First-principles data

As measured, MnAl (L1_0, P4/mmm) has a magnetic anisotropy constant of 1.7 MJ/m³ (298 K). Calculations on τ-MnAl in P4/mmm with r2SCAN + spin-orbit coupling yield a MAE density of -0.18 MJ/m³ and an E_MCA of -0.032 meV per magnetic atom.

With r2SCAN + spin-orbit coupling, we obtain for MnRh3Ga4 in P4/mmm an orbital moment μL of Mn for spins parallel to the c axis of 0.026 μ_B and a manganese orbital moment m_orb for S ∥ a of 0.007 μ_B.